compound & space group & method & remark & highest optical phonon frequency at Γ [cm⁻¹] \\
\hline
Fr$_3$FeF$_6$ & Fm$\bar{3}$m & DFT (PBEsol) & without LO-TO splitting & 501 \\